DFT results

## CuLaO₃ (P2₁/c, #14)
HISS results
theoretical band gap: 3.42 eV

## (110) CaC2-type C₂Ce surface, slab thickness = 13.1 Å
HSE06 results
work function: 2.47 eV
observed: C2Ce (I4/mmm): work function 2.49 eV